cubic Pa2Ir6B (Fm-3m, No. 225); DFT (r2SCAN); permittivity at 633 nm (ε1): 14; permittivity at 633 nm (ε2): 24